Calculated properties

Crystal  Symmetry  System  Functional  Result
KSn4P3O12  R3c  -2.4% biaxial strain in the (0001) plane  DFT (PBE)  effective mass of electrons 1.50 m_e
Al4TeSe2S  P3m1  -  PET-OMat-S+D3(BJ) (machine-learned potential)  lowest optical phonon frequency at Γ (imaginary shown as negative) 12.82 cm⁻¹
In2GaAs3  Imm2  +6.75% shear strain between [001] and [100]  DFT (r2SCAN)  strain energy Es 16.42 meV atom⁻¹; shearing stress (τ) 2.926 GPa
CoNi2TeO6  R3  -1.5% biaxial strain in the (0001) plane  DFT (PBE)  theoretical energy gap 0.00 eV